formula & space group & theory & remark & ΔE_mix vs. P4/mmm NiSiGe and P4/mmm PtSiGe [meV per atom] \\
\hline
Pt3NiSi4Ge4 & P4/mmm, no. 123 & DFT-HSE06 & doubtful: it includes the strain energy of another functional's geometry & 13.74 \\